Computed values

formula  symmetry  case  functional  ionisation energy [eV]
c-boron monoarsenide(110) slab  -  6.7 Å film  HSE06@PBE  5.61
nitrate of potash(11-20) slab  No. 160  8.3 Å film  DFT (r2SCAN)  6.41
1T-PtS2  P-3m1  sheet, 3 layers  DFT-LDA  5.74
ordered Si0.5Sn0.5(10-10) slab  No. 186  11.0 Å film, hydrogen-capped  DFT (r2SCAN)  4.59